Simulation summary

Compound & Case & Theory & Remark & Core-level O 1s binding-energy shift (relative to its element's mean in the defect-free film, mean over the 6 sites where it's bonded to 2 In and 1 Ga) [eV] & Core-level O 1s binding-energy shift (relative to its element's mean in the defect-free film, mean over the 8 sites where it's bonded to 2 In, 1 Ga and 1 Zn) [eV] & Core-level O 1s binding-energy shift (relative to its element's mean in the defect-free film, mean over the 3 sites where it's bonded to 2 In and 2 Zn) [eV] & Core-level O 1s binding-energy shift (relative to its element's mean in the defect-free film, mean over the 3 sites where it's bonded to 3 In and 1 Ga) [eV] & Core-level O 1s binding-energy shift (relative to its element's mean in the defect-free film, mean over the 4 sites where it's bonded to 1 In and 2 Ga) [eV] & Core-level O 1s binding-energy shift (relative to its element's mean in the defect-free film, mean over the 7 sites where it's bonded to 1 In, 1 Ga and 1 Zn) [eV] \\
\hline
amorphous InGaZnO4 & O atom (of those within 4 Å) whose 1s level changes most at an O vacancy (charge 0) & LAK ΔSCF on r2SCAN geometries & not checked against measurements; a learned potential made the glass; some sites may ionize in a larger cell; some sites include a lasting rearrangement of the glass & -0.38 & 0.23 & -0.58 & -0.34 & -0.12 & -0.07 \\